r²SCAN on r²SCAN+rVV10 geometries gives a surface In atom (bonded to 5 O; 1.5 Å below the adsorbate-free surface's top heavy atom) beside the adsorbed product of the step O-GaMe2* + H2O → O-GaMe(OH)* + CH4 (earlier: GaMe3 binds at O-H and loses Me as CH4) on hydroxylated bixbyite In2O3(111) surface with 3.4 bridging OH groups per nm² (coverage 0.56 per nm²) (remark: the product may have lower forms) a Bader charge on In in the ground state of 1.88 e and an atoms-in-molecules (AIM) charge on In with the core vacancy present and its charge counted of 2.28 e.